Simulation summary

Compound; Space group; System; Method; Remark; E_surf [J/m²]
VCoGe; Pnma; (100) surface, 8.9 Å film; hybrid DFT (HSE06); doubtful: it includes the strain energy of another functional's geometry; 2.0
D022 VPt3 (100); I4/mmm; 3.8 Å thick film; vdW-DF-cx; doubtful: it includes the strain energy of another functional's geometry; 2.8
trigonal Cs3Cl2Br (11-20); P-3m1; 9.9 Å thick film; LAK; doubtful: it includes the strain energy of another functional's geometry; 0.2
tetragonal intermetallic Y4RuCu3 (110); P4/mmm; 7.2 Å thick film; PET-OMat-S (machine-learned potential); -; 1.1
orthorhombic TiSi (titanium monosilicide); Cmmm; (010) surface, 10.3 Å thick film; r2SCAN+rVV10; doubtful: it includes the strain energy of another functional's geometry; 1.4
monoclinic cesium beryllium chloride (CsBeCl3); C2/m; (110) surface, 20.9 Å thick film; DFT (PBEsol); -; 0.1
trigonal barium tantalum rhodium oxide (BaTaRhO6); P312; (11-20) surface, 5.3 Å thick film; DFT (PBEsol); -; 0.7
orthorhombic vanadium cobalt nickel silicide (VCo2NiSi5); Imm2; (100) surface, 7.5 Å thick film; SevenNet-0 (machine-learned potential); -; 1.4
tetragonal sodium copper carbide (NaCuC2); P4/mmm; (110) surface, 13.1 Å thick film; r2SCAN+rVV10; doubtful: it includes the strain energy of another functional's geometry; 0.3
hexagonal strontium copper arsenide (SrCuAs); P-6m2; (11-20) surface, 6.2 Å thick film; DFT (PBEsol); -; 1.0
orthorhombic intermetallic AlSn4 (001); Ccce; 6.6 Å thick film; SevenNet-0 (machine-learned potential); -; 0.2
tetragonal Sc5SiTe4 (100); I4/m; 9.1 Å thick film; hybrid DFT (HSE06); doubtful: it includes the strain energy of another functional's geometry; 0.9